Calculated properties

1. α-cristobalite SiO2(101) with 4.9 single silanols per nm², C atom (bonded to 3 H and C; one of 6 alike) of intact adsorbed Al(iBu)3, coverage 0.61 per nm²: HSE06 ΔSCF on r2SCAN+rVV10 geometries (remark: not checked against measurements) core-level C 1s binding-energy shift (relative to C bonded to 3 H and C in gaseous Al(iBu)3, a mean over 6 such atoms) -0.69 eV